Computed values

PET-OMat-S (machine-learned potential) run on tetrataenite (FeNi), +2% equibiaxial strain in (001), other strain components zero finished: strain-induced change in total energy = 9.420 meV/atom, direction-averaged in-plane stress σ_ip (positive for tension) = 6.492 GPa
MACE-MPA-0 (machine-learned potential) run on Pd4SiGe3 (I4mm), -2.4% uniaxial strain along [100] finished: strain-induced change in total energy = 4.029 meV/atom, stress along the uniaxial loading direction (positive for tension) = -3.518 GPa
PET-OMat-S (machine-learned potential) run on trigonal Ga3Al3P2As4 (P3m1), sheared by +2.25% between the [1-100] and [0001] axes finished: strain-induced change in total energy = 1.183 meV/atom, tangential stress = 0.767 GPa
DFT (PBE) run on monoclinic ordered Ga0.5Al0.5P (Cm), biaxially strained by +1.6% in the (001) plane finished: strain-induced change in total energy = 5.070 meV/atom, direction-averaged in-plane stress σ_ip (positive for tension) = 2.334 GPa
MACE-MPA-0 (machine-learned potential) run on rhombohedral ordered Sn0.5Ge0.5Te (R-3m), biaxially strained by +2% in the (11-20) plane finished: strain-induced change in total energy = 6.003 meV/atom, direction-averaged in-plane stress σ_ip (positive for tension) = 1.582 GPa
DFT (PBEsol) run on wurtzite boron monoarsenide (P63mc), biaxially strained by -2.4% in the (0001) plane finished: strain-induced change in total energy = 20.19 meV/atom, direction-averaged in-plane stress σ_ip (positive for tension) = -10.31 GPa
PET-OMat-S (machine-learned potential) run on orthorhombic ordered NiGe0.5Si0.5 (Pmn21), biaxially strained by -2% in the (001) plane finished: strain-induced change in total energy = 7.189 meV/atom, direction-averaged in-plane stress σ_ip (positive for tension) = -4.631 GPa
DFT (PBE) run on monoclinic Mg10GeBi (C2), +2.4% equibiaxial strain in (001), other strain components zero (remark: doubtful) finished: strain-induced change in total energy = 6.248 meV/atom